Simulation summary

Experiment gives unstrained CdO (rock salt, Fm-3m) a smallest direct gap of 2.3 eV. hybrid DFT (HSE06) gives rock-salt cadmium oxide (-2.25% (110) biaxial strain, out-of-plane dimension fixed) a computed smallest direct gap of 2.502 eV, an energy relative to the unstrained cell of 14.29 meV/atom and a mean in-plane stress, positive in tension of -8.233 GPa. HSEsol predicts that ordered BaSn0.5Ge0.5 in Amm2, no. 38 has a volume of 35 Å³/atom. HISS gives Cu9Pd2Li in P-3m1, no. 164 a volume of 13 Å³/atom. DFT-PBEsol gives Si2SO3 in C2, no. 5 a shear modulus (Hill average) of 28.58 GPa, a Young's modulus (Hill average) of 64.39 GPa, a highest zone-centre vibration of the computed cell of 1048 cm⁻¹, an energy of mixing from SiS2 and SiO2 in the I-42d structure of 62.65 meV/atom, a Poisson's ratio (Hill average) of 0.126 and a longitudinal speed of sound in a polycrystal of 5.436 km/s.